DFT results

Formula	Case	Theory	Remark	Stable charge state q for E<sub>F</sub> anywhere in the Si<sub>0.5</sub>Ge<sub>0.5</sub> band gap [e]
Si dangling bond (backed by three O) with Al in place of the Si near the interface of SiO2 on Si0.5Ge0.5(001) strained to Si	3.2 Å into the a-SiO<sub>2</sub> from interface 2	HSE06	one site in one model; shallow levels aren't counted	0.00